Relaxed structures from a DFT study of S at the coincidence interface of Mo(110) with Ta-terminated WC-type TaN(0001)

They can include metastable forms and reference structures, such as a clean host or a free molecule. Learned potentials proposed many of the starting structures, and made any amorphous part.

A periodic cell (Mo89N42STa56), relaxed in r2SCAN with the first 43 atoms held:
188
Lattice="0 7.7175 0 -13.6428 0 0 -0.8689 -1.413 24.5561" pbc="T T T"
Mo -1.758 2.197 0.004
N -2.921 0.584 20.647
N -0.978 2.755 20.648
N -3.889 3.339 20.65
N -1.952 5.534 20.647
N -7.773 -1.166 20.66
N -10.701 -0.664 20.681
N -13.643 -0.034 20.654
N -5.828 1.098 20.654
N -8.746 1.564 20.668
N -11.68 2.104 20.679
N -6.8 3.826 20.656
N -9.723 4.302 20.677
N -12.662 4.89 20.669
N -4.857 6.083 20.653
Ta -3.247 -0.994 22.13
Ta -6.16 -0.54 22.134
Ta -9.056 -0.163 22.14
Ta -11.999 0.39 22.127
Ta -1.297 1.133 22.113
Ta -4.219 1.757 22.135
Ta -7.124 2.152 22.134
Ta -10.029 2.562 22.143
Ta -12.984 3.204 22.12
Ta -2.275 3.939 22.121
Ta -5.192 4.478 22.135
Ta -8.088 4.849 22.136
Ta -11.01 5.319 22.138
Ta -13.963 6.031 22.116
Mo -5.319 0.777 24.472
Mo -13.533 0.854 24.507
Mo -8.064 0.914 24.455
Mo -10.793 0.975 24.521
Mo -3.522 3.332 24.538
Mo -14.448 3.413 24.513
Mo -6.231 3.389 24.458
Mo -11.696 3.512 24.545
Mo -8.98 3.528 24.464
Mo -4.416 5.9 24.501
Mo -12.614 6.034 24.532
Mo -7.147 6.01 24.453
Mo -1.721 5.962 24.546
Mo -9.89 6.125 24.488
Mo -8.105 0.997 2.15
Mo -5.389 0.968 2.14
Mo -6.297 3.551 2.136
Mo -7.201 6.135 2.138
Mo -2.664 0.95 2.179
Mo -13.564 0.966 2.218
Mo -10.838 0.998 2.183
Mo -3.575 3.526 2.17
Mo -0.832 3.528 2.203
Mo -11.751 3.563 2.204
Mo -9.011 3.573 2.161
Mo -12.656 6.122 2.216
Mo -9.922 6.145 2.174
Mo -4.487 6.104 2.154
Mo -1.744 6.096 2.191
Mo -12.655 2.245 4.41
Mo -4.493 2.24 4.386
Mo -1.755 2.234 4.408
Mo -9.926 2.255 4.406
Mo -7.211 2.256 4.39
Mo -13.573 4.817 4.41
Mo -10.832 4.823 4.415
Mo -8.118 4.831 4.402
Mo -5.4 4.819 4.385
Mo -2.672 4.808 4.395
Mo -11.742 7.39 4.42
Mo -9.017 7.405 4.4
Mo -6.308 7.397 4.388
Mo -3.581 7.38 4.39
Mo -0.847 7.384 4.406
Mo -13.559 0.946 6.637
Mo -10.838 0.944 6.64
Mo -5.402 0.941 6.636
Mo -2.674 0.937 6.622
Mo -11.747 3.52 6.644
Mo -6.308 3.518 6.646
Mo -3.586 3.51 6.617
Mo -0.851 3.512 6.615
Mo -12.65 6.083 6.636
Mo -4.496 6.081 6.628
Mo -1.752 6.086 6.628
Mo -8.131 0.952 6.662
Mo -9.024 3.531 6.653
Mo -9.935 6.088 6.664
Mo -7.217 6.095 6.652
Mo -3.582 -0.386 8.843
Mo -0.846 -0.38 8.81
Mo -12.683 2.22 8.822
Mo -1.754 2.18 8.813
Mo -13.592 4.757 8.814
Mo -2.67 4.766 8.828
Mo -6.304 -0.359 8.891
Mo -11.758 -0.339 8.876
Mo -9.022 -0.334 8.901
Mo -9.947 2.231 8.862
Mo -7.202 2.221 8.899
Mo -4.488 2.194 8.857
Mo -10.857 4.802 8.923
Mo -8.123 4.812 8.913
Mo -5.395 4.772 8.871
Mo -2.672 0.832 11.021
Mo -3.547 3.397 11.032
Mo -1.752 6.019 11.038
Mo -5.362 0.841 11.105
Mo -13.601 0.88 11.056
Mo -8.123 0.979 11.128
Mo -10.879 1.102 11.066
Mo -6.263 3.445 11.121
Mo -0.89 3.45 11.066
Mo -8.994 3.589 11.128
Mo -4.461 5.959 11.072
Mo -12.664 6.054 11.057
Mo -7.177 6.063 11.132
Mo -9.936 6.262 11.136
S -11.4 3.895 11.355
Ta -12.945 3.24 13.387
Ta -6.169 -0.503 13.456
Ta -9.06 -0.128 13.46
Ta -12.003 0.394 13.459
Ta -1.301 1.147 13.471
Ta -4.221 1.78 13.451
Ta -7.133 2.185 13.453
Ta -10.038 2.592 13.454
Ta -2.269 3.945 13.465
Ta -5.198 4.505 13.452
Ta -8.084 4.89 13.46
Ta -11.002 5.373 13.491
Ta -13.974 6.051 13.477
Ta -3.254 6.735 13.456
N -10.7 -0.645 14.922
N -13.639 -0.015 14.933
N -2.92 0.601 14.935
N -5.831 1.121 14.936
N -8.762 1.597 14.918
N -11.681 2.121 14.905
N -0.949 2.776 14.911
N -3.885 3.358 14.935
N -6.801 3.847 14.936
N -9.716 4.328 14.929
N -12.659 4.911 14.917
N -1.952 5.547 14.941
N -4.86 6.102 14.936
N -7.775 6.576 14.937
Ta -12.01 0.5 16.348
Ta -1.289 1.102 16.348
Ta -4.213 1.67 16.349
Ta -10.061 2.695 16.349
Ta -12.981 3.269 16.332
Ta -2.262 3.868 16.347
Ta -6.162 -0.556 16.352
Ta -9.086 -0.053 16.354
Ta -7.136 2.184 16.351
Ta -5.186 4.417 16.35
Ta -8.108 4.922 16.355
Ta -11.033 5.449 16.357
Ta -13.959 6.044 16.352
Ta -3.241 6.631 16.351
N -10.708 -0.611 17.798
N -13.633 -0.026 17.793
N -2.913 0.56 17.791
N -5.834 1.093 17.794
N -8.759 1.602 17.797
N -11.684 2.153 17.791
N -0.96 2.746 17.788
N -3.886 3.316 17.792
N -6.807 3.833 17.796
N -9.733 4.349 17.799
N -12.659 4.916 17.791
N -1.939 5.513 17.792
N -4.861 6.065 17.794
N -7.782 6.576 17.797
Ta -3.241 -1.095 19.235
Ta -6.161 -0.568 19.239
Ta -9.084 -0.066 19.244
Ta -12.009 0.489 19.24
Ta -1.291 1.092 19.231
Ta -4.214 1.66 19.236
Ta -7.135 2.171 19.239
Ta -10.059 2.683 19.244
Ta -12.983 3.261 19.235
Ta -2.266 3.86 19.232
Ta -5.188 4.408 19.237
Ta -8.109 4.909 19.242
Ta -11.034 5.44 19.245
Ta -13.959 6.036 19.235

A periodic cell (Mo89N42STa56), relaxed in r2SCAN with the first 43 atoms held:
188
Lattice="0 7.7175 0 -13.6428 0 0 -0.8689 -1.413 24.5561" pbc="T T T"
Mo -1.758 2.197 0.004
N -2.921 0.584 20.647
N -0.978 2.755 20.648
N -3.889 3.339 20.65
N -1.952 5.534 20.647
N -7.773 -1.166 20.66
N -10.701 -0.664 20.681
N -13.643 -0.034 20.654
N -5.828 1.098 20.654
N -8.746 1.564 20.668
N -11.68 2.104 20.679
N -6.8 3.826 20.656
N -9.723 4.302 20.677
N -12.662 4.89 20.669
N -4.857 6.083 20.653
Ta -3.247 -0.994 22.13
Ta -6.16 -0.54 22.134
Ta -9.056 -0.163 22.14
Ta -11.999 0.39 22.127
Ta -1.297 1.133 22.113
Ta -4.219 1.757 22.135
Ta -7.124 2.152 22.134
Ta -10.029 2.562 22.143
Ta -12.984 3.204 22.12
Ta -2.275 3.939 22.121
Ta -5.192 4.478 22.135
Ta -8.088 4.849 22.136
Ta -11.01 5.319 22.138
Ta -13.963 6.031 22.116
Mo -5.319 0.777 24.472
Mo -13.533 0.854 24.507
Mo -8.064 0.914 24.455
Mo -10.793 0.975 24.521
Mo -3.522 3.332 24.538
Mo -14.448 3.413 24.513
Mo -6.231 3.389 24.458
Mo -11.696 3.512 24.545
Mo -8.98 3.528 24.464
Mo -4.416 5.9 24.501
Mo -12.614 6.034 24.532
Mo -7.147 6.01 24.453
Mo -1.721 5.962 24.546
Mo -9.89 6.125 24.488
Mo -8.1 1.023 2.147
Mo -5.384 0.994 2.14
Mo -6.29 3.577 2.135
Mo -7.193 6.162 2.14
Mo -13.559 0.998 2.218
Mo -10.83 1.028 2.185
Mo -2.658 0.98 2.18
Mo -11.744 3.594 2.204
Mo -9.003 3.599 2.163
Mo -3.569 3.555 2.17
Mo -0.823 3.561 2.201
Mo -4.477 6.131 2.151
Mo -1.74 6.127 2.19
Mo -12.651 6.156 2.216
Mo -9.916 6.173 2.172
Mo -12.643 2.308 4.408
Mo -9.911 2.311 4.407
Mo -7.193 2.305 4.397
Mo -4.479 2.297 4.391
Mo -1.747 2.302 4.405
Mo -13.564 4.884 4.412
Mo -10.816 4.882 4.409
Mo -8.102 4.883 4.395
Mo -5.387 4.874 4.386
Mo -2.658 4.867 4.397
Mo -6.295 7.448 4.384
Mo -3.568 7.442 4.399
Mo -11.728 7.452 4.41
Mo -9.004 7.456 4.401
Mo -0.832 7.453 4.407
Mo -13.56 1.035 6.632
Mo -10.821 1.041 6.644
Mo -2.658 1.034 6.62
Mo -11.728 3.611 6.637
Mo -6.29 3.597 6.644
Mo -3.565 3.602 6.626
Mo -0.819 3.605 6.616
Mo -12.637 6.18 6.633
Mo -4.476 6.179 6.617
Mo -1.749 6.172 6.629
Mo -8.097 1.029 6.655
Mo -5.375 1.038 6.653
Mo -9.006 3.606 6.655
Mo -9.914 6.183 6.652
Mo -7.184 6.173 6.659
Mo -0.826 -0.227 8.805
Mo -12.643 2.353 8.844
Mo -1.738 2.351 8.807
Mo -13.562 4.93 8.825
Mo -5.355 4.882 8.843
Mo -2.631 4.897 8.809
Mo -6.287 -0.272 8.888
Mo -3.545 -0.269 8.851
Mo -11.729 -0.215 8.867
Mo -9.005 -0.235 8.902
Mo -9.915 2.347 8.894
Mo -7.181 2.311 8.899
Mo -4.459 2.302 8.884
Mo -10.821 4.92 8.884
Mo -8.104 4.898 8.899
Mo -2.666 0.995 11.043
Mo -13.582 1.086 11.044
Mo -4.445 6.022 11.046
Mo -12.645 6.29 11.036
Mo -5.355 0.864 11.108
Mo -8.097 1.04 11.132
Mo -10.847 1.166 11.103
Mo -6.285 3.519 11.109
Mo -0.816 3.636 11.053
Mo -11.778 3.74 11.07
Mo -9.019 3.658 11.129
Mo -7.161 6.129 11.12
Mo -1.738 6.2 11.058
Mo -9.926 6.272 11.123
S -3.884 3.167 11.466
Ta -11.977 0.35 13.445
Ta -10.022 2.586 13.45
Ta -2.295 3.872 13.414
Ta -10.998 5.31 13.446
Ta -6.167 -0.517 13.467
Ta -9.055 -0.128 13.454
Ta -1.286 1.055 13.469
Ta -4.254 1.692 13.511
Ta -7.144 2.188 13.466
Ta -12.977 3.133 13.461
Ta -5.203 4.47 13.465
Ta -8.091 4.888 13.455
Ta -13.955 5.935 13.46
Ta -3.257 6.692 13.454
N -10.694 -0.668 14.912
N -13.635 -0.082 14.911
N -2.929 0.553 14.946
N -8.744 1.574 14.936
N -11.674 2.085 14.905
N -0.983 2.717 14.914
N -3.902 3.319 14.945
N -6.798 3.836 14.939
N -9.718 4.308 14.923
N -12.651 4.85 14.906
N -1.953 5.483 14.908
N -4.869 6.067 14.937
N -7.773 6.56 14.938
N -5.838 1.09 14.954
Ta -12.009 0.466 16.342
Ta -1.293 1.062 16.346
Ta -10.059 2.674 16.349
Ta -12.983 3.234 16.343
Ta -2.268 3.831 16.338
Ta -11.033 5.425 16.345
Ta -13.958 6.004 16.341
Ta -3.242 6.594 16.349
Ta -6.165 -0.58 16.36
Ta -9.084 -0.072 16.353
Ta -4.216 1.64 16.367
Ta -7.137 2.165 16.36
Ta -5.19 4.394 16.358
Ta -8.111 4.905 16.355
N -10.709 -0.63 17.794
N -13.633 -0.052 17.786
N -2.913 0.535 17.792
N -5.836 1.077 17.801
N -8.759 1.587 17.799
N -11.683 2.13 17.791
N -0.967 2.722 17.785
N -3.887 3.297 17.794
N -6.809 3.82 17.799
N -9.734 4.335 17.797
N -12.658 4.897 17.788
N -1.94 5.487 17.785
N -4.861 6.047 17.796
N -7.784 6.561 17.8
Ta -3.24 -1.107 19.235
Ta -6.162 -0.576 19.242
Ta -9.085 -0.074 19.244
Ta -12.009 0.478 19.238
Ta -1.291 1.08 19.231
Ta -4.215 1.65 19.24
Ta -7.136 2.163 19.243
Ta -10.06 2.675 19.245
Ta -12.984 3.25 19.235
Ta -2.266 3.849 19.231
Ta -5.188 4.399 19.24
Ta -8.11 4.902 19.243
Ta -11.035 5.431 19.242
Ta -13.959 6.024 19.232

A periodic cell (Mo89N42STa56), relaxed in r2SCAN with the first 43 atoms held:
188
Lattice="0 7.7175 0 -13.6428 0 0 -0.8689 -1.413 24.5561" pbc="T T T"
Mo -1.758 2.197 0.004
N -2.921 0.584 20.647
N -0.978 2.755 20.648
N -3.889 3.339 20.65
N -1.952 5.534 20.647
N -7.773 -1.166 20.66
N -10.701 -0.664 20.681
N -13.643 -0.034 20.654
N -5.828 1.098 20.654
N -8.746 1.564 20.668
N -11.68 2.104 20.679
N -6.8 3.826 20.656
N -9.723 4.302 20.677
N -12.662 4.89 20.669
N -4.857 6.083 20.653
Ta -3.247 -0.994 22.13
Ta -6.16 -0.54 22.134
Ta -9.056 -0.163 22.14
Ta -11.999 0.39 22.127
Ta -1.297 1.133 22.113
Ta -4.219 1.757 22.135
Ta -7.124 2.152 22.134
Ta -10.029 2.562 22.143
Ta -12.984 3.204 22.12
Ta -2.275 3.939 22.121
Ta -5.192 4.478 22.135
Ta -8.088 4.849 22.136
Ta -11.01 5.319 22.138
Ta -13.963 6.031 22.116
Mo -5.319 0.777 24.472
Mo -13.533 0.854 24.507
Mo -8.064 0.914 24.455
Mo -10.793 0.975 24.521
Mo -3.522 3.332 24.538
Mo -14.448 3.413 24.513
Mo -6.231 3.389 24.458
Mo -11.696 3.512 24.545
Mo -8.98 3.528 24.464
Mo -4.416 5.9 24.501
Mo -12.614 6.034 24.532
Mo -7.147 6.01 24.453
Mo -1.721 5.962 24.546
Mo -9.89 6.125 24.488
Mo -8.1 1.002 2.145
Mo -5.386 0.974 2.139
Mo -6.294 3.56 2.138
Mo -7.192 6.143 2.133
Mo -13.559 0.971 2.219
Mo -10.834 1.006 2.184
Mo -2.659 0.956 2.18
Mo -3.573 3.532 2.169
Mo -0.83 3.537 2.202
Mo -11.749 3.571 2.198
Mo -9.009 3.577 2.161
Mo -12.658 6.13 2.213
Mo -4.481 6.111 2.153
Mo -1.742 6.102 2.191
Mo -9.919 6.152 2.177
Mo -12.655 2.262 4.399
Mo -9.917 2.269 4.399
Mo -7.2 2.266 4.381
Mo -4.483 2.255 4.387
Mo -1.751 2.258 4.405
Mo -13.557 4.836 4.415
Mo -10.825 4.839 4.404
Mo -8.113 4.831 4.408
Mo -5.392 4.83 4.387
Mo -2.664 4.825 4.398
Mo -11.729 7.415 4.421
Mo -9.009 7.41 4.387
Mo -6.307 7.407 4.389
Mo -3.574 7.398 4.391
Mo -0.839 7.405 4.413
Mo -13.549 0.962 6.627
Mo -10.832 0.96 6.613
Mo -8.116 0.964 6.621
Mo -5.391 0.961 6.638
Mo -2.663 0.971 6.626
Mo -11.739 3.533 6.611
Mo -9.011 3.545 6.636
Mo -6.309 3.539 6.646
Mo -3.574 3.53 6.63
Mo -0.836 3.541 6.622
Mo -12.648 6.106 6.628
Mo -9.919 6.116 6.645
Mo -7.195 6.116 6.638
Mo -4.48 6.107 6.629
Mo -1.753 6.109 6.624
Mo -11.741 -0.327 8.837
Mo -3.563 -0.34 8.843
Mo -0.829 -0.331 8.812
Mo -1.711 2.236 8.822
Mo -12.636 2.271 8.837
Mo -13.551 4.831 8.82
Mo -2.648 4.798 8.835
Mo -9.006 -0.295 8.886
Mo -6.304 -0.333 8.881
Mo -4.493 2.228 8.855
Mo -7.227 2.251 8.899
Mo -10.81 4.827 8.876
Mo -5.384 4.806 8.865
Mo -8.094 4.875 8.883
S -9.817 2.419 9.175
Mo -2.662 0.904 11.02
Mo -10.797 1.08 11.038
Mo -3.561 3.438 11.026
Mo -5.351 0.865 11.102
Mo -13.54 0.95 11.063
Mo -6.27 3.476 11.114
Mo -0.833 3.525 11.084
Mo -11.758 3.608 11.062
Mo -9.013 3.631 11.144
Mo -4.457 6.002 11.065
Mo -7.175 6.082 11.14
Mo -1.749 6.072 11.054
Mo -12.638 6.155 11.051
Mo -9.925 6.216 11.103
Mo -8.072 0.968 11.152
Ta -11.987 0.399 13.447
Ta -10.025 2.579 13.444
Ta -11.011 5.324 13.447
Ta -6.173 -0.497 13.452
Ta -9.069 -0.135 13.454
Ta -1.299 1.126 13.47
Ta -4.222 1.78 13.455
Ta -7.13 2.195 13.46
Ta -12.986 3.208 13.466
Ta -2.277 3.936 13.471
Ta -5.196 4.51 13.454
Ta -8.093 4.882 13.464
Ta -13.972 6.032 13.471
Ta -3.257 6.731 13.461
N -10.703 -0.652 14.907
N -13.642 -0.032 14.927
N -2.925 0.594 14.941
N -5.832 1.118 14.938
N -8.748 1.584 14.929
N -11.682 2.112 14.906
N -0.978 2.758 14.939
N -3.894 3.352 14.942
N -6.801 3.846 14.94
N -9.724 4.319 14.917
N -12.661 4.896 14.917
N -1.957 5.54 14.941
N -4.864 6.1 14.938
N -7.777 6.575 14.935
Ta -12.011 0.49 16.344
Ta -10.062 2.688 16.346
Ta -12.985 3.261 16.349
Ta -11.036 5.444 16.346
Ta -6.165 -0.56 16.352
Ta -9.087 -0.059 16.35
Ta -1.293 1.092 16.352
Ta -4.218 1.665 16.353
Ta -7.138 2.179 16.353
Ta -2.269 3.862 16.354
Ta -5.191 4.415 16.353
Ta -8.112 4.918 16.353
Ta -13.961 6.036 16.351
Ta -3.244 6.626 16.353
N -10.71 -0.617 17.795
N -13.633 -0.032 17.792
N -2.916 0.555 17.794
N -5.836 1.089 17.796
N -8.76 1.598 17.797
N -11.684 2.145 17.793
N -0.965 2.74 17.794
N -3.89 3.312 17.795
N -6.81 3.831 17.797
N -9.735 4.345 17.796
N -12.659 4.914 17.793
N -1.941 5.51 17.794
N -4.863 6.063 17.796
N -7.785 6.572 17.797
Ta -3.242 -1.097 19.236
Ta -6.162 -0.57 19.239
Ta -9.085 -0.068 19.243
Ta -12.009 0.486 19.239
Ta -1.292 1.089 19.233
Ta -4.216 1.658 19.237
Ta -7.136 2.169 19.24
Ta -10.06 2.681 19.244
Ta -12.984 3.258 19.238
Ta -2.268 3.858 19.235
Ta -5.189 4.406 19.238
Ta -8.111 4.908 19.241
Ta -11.035 5.438 19.243
Ta -13.96 6.033 19.235

A periodic cell (Mo90N42STa56), relaxed in r2SCAN with the first 43 atoms held:
189
Lattice="0 7.7175 0 -13.6428 0 0 -0.8689 -1.413 24.5561" pbc="T T T"
Mo -1.758 2.197 0.004
N -2.921 0.584 20.647
N -0.978 2.755 20.648
N -3.889 3.339 20.65
N -1.952 5.534 20.647
N -7.773 -1.166 20.66
N -10.701 -0.664 20.681
N -13.643 -0.034 20.654
N -5.828 1.098 20.654
N -8.746 1.564 20.668
N -11.68 2.104 20.679
N -6.8 3.826 20.656
N -9.723 4.302 20.677
N -12.662 4.89 20.669
N -4.857 6.083 20.653
Ta -3.247 -0.994 22.13
Ta -6.16 -0.54 22.134
Ta -9.056 -0.163 22.14
Ta -11.999 0.39 22.127
Ta -1.297 1.133 22.113
Ta -4.219 1.757 22.135
Ta -7.124 2.152 22.134
Ta -10.029 2.562 22.143
Ta -12.984 3.204 22.12
Ta -2.275 3.939 22.121
Ta -5.192 4.478 22.135
Ta -8.088 4.849 22.136
Ta -11.01 5.319 22.138
Ta -13.963 6.031 22.116
Mo -5.319 0.777 24.472
Mo -13.533 0.854 24.507
Mo -8.064 0.914 24.455
Mo -10.793 0.975 24.521
Mo -3.522 3.332 24.538
Mo -14.448 3.413 24.513
Mo -6.231 3.389 24.458
Mo -11.696 3.512 24.545
Mo -8.98 3.528 24.464
Mo -4.416 5.9 24.501
Mo -12.614 6.034 24.532
Mo -7.147 6.01 24.453
Mo -1.721 5.962 24.546
Mo -9.89 6.125 24.488
Mo -8.102 1.01 2.136
Mo -5.388 0.978 2.129
Mo -9.009 3.585 2.15
Mo -6.292 3.562 2.123
Mo -7.197 6.145 2.126
Mo -4.483 6.116 2.142
Mo -13.563 0.98 2.207
Mo -10.834 1.01 2.173
Mo -2.659 0.96 2.169
Mo -3.574 3.536 2.158
Mo -0.829 3.542 2.192
Mo -11.748 3.576 2.19
Mo -12.658 6.138 2.205
Mo -1.743 6.108 2.18
Mo -9.92 6.159 2.161
Mo -12.65 2.271 4.386
Mo -9.917 2.281 4.383
Mo -7.206 2.277 4.37
Mo -4.487 2.26 4.366
Mo -1.756 2.264 4.386
Mo -13.568 4.845 4.389
Mo -5.398 4.84 4.365
Mo -2.669 4.834 4.374
Mo -10.826 4.852 4.391
Mo -8.11 4.853 4.374
Mo -11.736 7.42 4.393
Mo -9.012 7.426 4.379
Mo -6.305 7.419 4.364
Mo -3.578 7.404 4.373
Mo -0.841 7.414 4.392
Mo -13.563 0.982 6.602
Mo -10.82 0.995 6.609
Mo -8.11 0.988 6.625
Mo -5.4 0.965 6.614
Mo -2.672 0.965 6.601
Mo -6.306 3.542 6.617
Mo -3.587 3.529 6.582
Mo -11.734 3.581 6.595
Mo -9.012 3.57 6.625
Mo -0.837 3.552 6.576
Mo -12.646 6.142 6.613
Mo -9.92 6.146 6.627
Mo -7.21 6.126 6.622
Mo -4.503 6.116 6.59
Mo -1.754 6.123 6.597
Mo -12.605 2.344 8.744
Mo -2.718 4.752 8.725
Mo -3.583 -0.368 8.811
Mo -11.733 -0.256 8.826
Mo -0.845 -0.313 8.799
Mo -4.5 2.207 8.827
Mo -1.742 2.233 8.791
Mo -5.42 4.792 8.832
Mo -13.577 4.861 8.799
Mo -10.815 4.889 8.849
Mo -9.008 -0.282 8.872
Mo -6.306 -0.33 8.857
Mo -9.899 2.314 8.855
Mo -7.205 2.257 8.872
Mo -8.111 4.852 8.878
Mo -13.316 1.303 10.923
Mo -1.998 5.754 10.926
Mo -2.715 0.897 10.982
Mo -3.625 3.398 11.014
Mo -0.847 3.521 11.023
Mo -11.7 3.712 11.049
Mo -4.543 5.985 11.042
Mo -12.621 6.194 10.992
Mo -5.385 0.857 11.083
Mo -8.091 0.999 11.124
Mo -10.766 1.121 11.069
Mo -6.285 3.464 11.109
Mo -9.007 3.631 11.12
Mo -7.2 6.094 11.12
Mo -9.921 6.245 11.107
S -0.858 -0.317 11.864
Ta -6.165 -0.508 13.455
Ta -9.067 -0.128 13.459
Ta -12 0.362 13.462
Ta -4.222 1.758 13.458
Ta -7.132 2.189 13.461
Ta -10.028 2.588 13.453
Ta -12.971 3.153 13.481
Ta -2.293 3.913 13.485
Ta -5.202 4.49 13.456
Ta -8.097 4.887 13.459
Ta -11.014 5.322 13.458
Ta -3.246 6.713 13.463
Ta -1.316 1.192 13.57
Ta -13.942 5.89 13.563
N -10.697 -0.653 14.918
N -13.639 -0.057 14.95
N -5.831 1.111 14.939
N -8.747 1.581 14.932
N -11.671 2.093 14.919
N -6.802 3.842 14.94
N -9.72 4.316 14.926
N -4.846 6.099 14.929
N -7.774 6.569 14.935
N -2.923 0.588 14.968
N -0.967 2.763 14.99
N -3.898 3.341 14.951
N -12.64 4.867 14.956
N -1.961 5.519 14.973
Ta -6.161 -0.564 16.353
Ta -9.081 -0.063 16.355
Ta -12.005 0.479 16.357
Ta -1.291 1.082 16.386
Ta -4.22 1.659 16.362
Ta -7.136 2.175 16.355
Ta -10.055 2.682 16.354
Ta -12.976 3.249 16.371
Ta -2.272 3.854 16.374
Ta -5.19 4.41 16.355
Ta -8.107 4.914 16.355
Ta -11.026 5.436 16.358
Ta -13.958 6.024 16.383
Ta -3.243 6.621 16.363
N -10.704 -0.622 17.801
N -13.628 -0.039 17.807
N -2.919 0.549 17.806
N -5.837 1.085 17.799
N -8.756 1.594 17.8
N -11.678 2.138 17.803
N -0.964 2.736 17.811
N -3.892 3.308 17.803
N -6.808 3.828 17.799
N -9.73 4.342 17.801
N -12.653 4.905 17.808
N -1.943 5.504 17.809
N -4.862 6.059 17.799
N -7.781 6.569 17.799
Ta -3.243 -1.1 19.242
Ta -6.162 -0.571 19.24
Ta -9.083 -0.07 19.245
Ta -12.005 0.482 19.246
Ta -1.292 1.086 19.244
Ta -4.217 1.656 19.242
Ta -7.135 2.167 19.242
Ta -10.057 2.678 19.248
Ta -12.981 3.254 19.248
Ta -2.268 3.855 19.243
Ta -5.19 4.404 19.241
Ta -8.109 4.906 19.243
Ta -11.031 5.435 19.249
Ta -13.958 6.029 19.247
